First-principles data

We ran PBEsol on the (001) surface of IO$_{5}$Sr$_{2}$ (C2) (film thickness 16.9 Å) and found that its theoretical energy gap is 0.00 eV.